Computed values

Formula & System & Functional & Mean Bader net atomic charge on zirconium [e] & Mean Bader net atomic charge on oxygen [e] & Mean Bader net atomic charge on nitrogen [e] \\
\hline
N-substituted o-ZrO₂ (Pca2₁, polar) with N on 3.12% of anion sites and compensating vacancies on 1.56% of O sites & clamped to the polar phase's (111) plane at 0% biaxial strain, in its own lowest orientation, Zr32O61N2 cell & r2SCAN+rVV10 & 2.67 & -1.35 & -1.69 \\